Computed values

* Sc2RuNi [P4/mmm]: DFT-HSE06 bulk modulus 132 GPa
* C₁₂H₄N₂Se₂ [P1̄, No. 2]: rVV10 bulk modulus 13 GPa
* Ti₂PtNiSi₂ [R3m, No. 160], -1.2% uniaxial strain along [11-20]: DFT-r2SCAN a 4.040 Å, c-axis length 19.88 Å, mass density 7.251 g cm⁻³, average nearest-neighbor distance 2.420 Å, d_min(Pt–first shell) 2.495 Å, distance from Pt to its farthest first-shell neighbor 2.555 Å
* CsRbLiSb [P2₁/m, No. 11]: DD-r²SCANH calculated minimum direct band gap 2.130 eV
* Ba₂NbO₄ [I4/mmm, No. 139]: BEEF-vdW DOS near EF (about ±0.2 eV) 0.446 states/eV per atom
* BaMn₄O₇ [P6₃/m, No. 176]: DFT-r2SCAN (remark: not the ground state) atomic volume 13.2 Å³ per atom
* WCrS₆ [P4/nmm, No. 129]: LAK total magnetic moment per atom 0.07 Bohr magnetons per atom
* Zr3TiV2Ge4 [Amm2]: DFT-HSE06 DOS near EF (about ±0.2 eV) 0.377 states/eV per atom
* TaAu₂Pd [Pmmn, No. 59]: WC ΔEf -0.24 eV atom⁻¹
* PtCo₃Al₄ [P4/mmm, No. 123]: MVS DOS near EF (about ±0.2 eV) 0.330 states/eV per atom
* BaSrAgP [F4̄3m, No. 216]: DFT-r2SCAN ΔEf -0.74 eV atom⁻¹
* MnNiSn [Cmcm, No. 63]: DFT-PBEsol atomic volume 14.4 Å³ per atom